Computed values

HfFeCd₄ in No. 216 / PBEsol+DMFT (remark: not the ground state) / largest lasting moment of a d shell in the paramagnet 1.560 μB / largest instantaneous moment of a d shell 2.292 μB
ZrCoNiZn in No. 22, +1.5% biaxial strain in the (110) plane / PBEsol+DMFT / largest lasting moment of a d shell in the paramagnet 0.275 μB / largest instantaneous moment of a d shell 1.429 μB / mass enhancement of the quasiparticles 1.373
Sc₄CoCu₃ in No. 123, -1.2% biaxial strain in the (001) plane / PBEsol+DMFT / largest lasting moment of a d shell in the paramagnet 0.280 μB / largest instantaneous moment of a d shell 1.416 μB / mass enhancement of the quasiparticles 1.187
V₃Cr₃Sb₂ in No. 155, on the lattice of V3Mo3Sb2 / PBEsol+DMFT / largest lasting moment of a d shell in the paramagnet 0.764 μB / largest instantaneous moment of a d shell 2.301 μB / mass enhancement of the quasiparticles 1.658
Ni2VAl in Fm-3m / PBEsol+DMFT / largest lasting moment of a d shell in the paramagnet 0.484 μB / largest instantaneous moment of a d shell 1.947 μB / mass enhancement of the quasiparticles 1.454
Zr₄Cr₃C₂N₅ in No. 160 / PBEsol+DMFT / largest lasting moment of a d shell in the paramagnet 2.615 μB / largest instantaneous moment of a d shell 2.958 μB
Hf₃Ti₃GeSi₂ in No. 189 / PBEsol+DMFT / largest lasting moment of a d shell in the paramagnet 0.109 μB / largest instantaneous moment of a d shell 1.627 μB / mass enhancement of the quasiparticles 1.109
Ti₂Sn in No. 194, -2.4% biaxial strain in the (10-10) plane / PBEsol+DMFT / largest lasting moment of a d shell in the paramagnet 0.190 μB / largest instantaneous moment of a d shell 1.690 μB / mass enhancement of the quasiparticles 1.246
Hf₃Mo₂Se₉Te in No. 156 / PBEsol+DMFT / largest lasting moment of a d shell in the paramagnet 0.521 μB / largest instantaneous moment of a d shell 1.964 μB / mass enhancement of the quasiparticles 1.296
NbW2Mo3Co7 in R3m / PBEsol+DMFT / largest lasting moment of a d shell in the paramagnet 0.499 μB / largest instantaneous moment of a d shell 1.792 μB / mass enhancement of the quasiparticles 1.401
PtNi₃Al₄ in No. 229 / PBEsol+DMFT / largest lasting moment of a d shell in the paramagnet 0.042 μB / largest instantaneous moment of a d shell 0.935 μB / mass enhancement of the quasiparticles 1.139
Sc₃RhCo₂ in No. 139, at 3 GPa / PBEsol+DMFT / largest lasting moment of a d shell in the paramagnet 0.252 μB / largest instantaneous moment of a d shell 1.429 μB / mass enhancement of the quasiparticles 1.427
MgCu2WN4 in I-42m, +1.5% uniaxial strain along [100] / PBEsol+DMFT / largest lasting moment of a d shell in the paramagnet 0.025 μB / largest instantaneous moment of a d shell 0.489 μB / mass enhancement of the quasiparticles 1.014
MnPtCu₂ in No. 123, at 5 GPa / PBEsol+DMFT / largest lasting moment of a d shell in the paramagnet 3.781 μB / largest instantaneous moment of a d shell 3.888 μB
W2Mo2CrN5 in P3m1, at 15 GPa / PBEsol+DMFT / largest lasting moment of a d shell in the paramagnet 1.310 μB / largest instantaneous moment of a d shell 2.321 μB / mass enhancement of the quasiparticles 1.505
W₃VS₈ in No. 187, on the lattice of W3VSe8 / PBEsol+DMFT / largest lasting moment of a d shell in the paramagnet 0.596 μB / largest instantaneous moment of a d shell 1.832 μB / mass enhancement of the quasiparticles 1.586
gamma-MoNi₃, +0.8% biaxial strain in the (001) plane / PBEsol+DMFT / largest lasting moment of a d shell in the paramagnet 0.169 μB / largest instantaneous moment of a d shell 1.797 μB / mass enhancement of the quasiparticles 1.350
Zr₃NbTi₂Ge₄ in No. 38 / PBEsol+DMFT / largest lasting moment of a d shell in the paramagnet 0.295 μB / largest instantaneous moment of a d shell 1.747 μB / mass enhancement of the quasiparticles 1.153
NiNb₂S₄Se₂ in No. 12 / PBEsol+DMFT / largest lasting moment of a d shell in the paramagnet 0.032 μB / largest instantaneous moment of a d shell 1.655 μB / mass enhancement of the quasiparticles 1.089
MnB in Cmcm, +1.6% biaxial strain in the (010) plane / PBEsol+DMFT / largest lasting moment of a d shell in the paramagnet 1.189 μB / largest instantaneous moment of a d shell 2.200 μB / mass enhancement of the quasiparticles 2.991
TaMn₂In in No. 123 / PBEsol+DMFT / largest lasting moment of a d shell in the paramagnet 1.295 μB / largest instantaneous moment of a d shell 2.294 μB / mass enhancement of the quasiparticles 2.716
Ba₂Pd₃O₅ in No. 65, at 20 GPa / PBEsol+DMFT / largest lasting moment of a d shell in the paramagnet 0.040 μB / largest instantaneous moment of a d shell 0.802 μB
Fe₄PtPdNi₂ in No. 65, at 10 GPa / PBEsol+DMFT / largest lasting moment of a d shell in the paramagnet 2.216 μB / largest instantaneous moment of a d shell 2.581 μB
ZrNbFe₂P₂ in No. 31, +3% shear strain between [001] and [010] / PBEsol+DMFT / largest lasting moment of a d shell in the paramagnet 0.239 μB / largest instantaneous moment of a d shell 1.714 μB / mass enhancement of the quasiparticles 1.299